Computed values

Crystal & Symmetry & Functional & Result \\
\hline
AlAuGa$_5$La & P4mm, no. 99 & r²SCAN-L & density of states within about 0.4 eV of the Fermi energy 0.289 states/eV per atom \\
Al$_2$BaS$_2$Se$_2$ & Cccm, no. 66 & HSE06 & heat of formation -1.58 eV per atom \\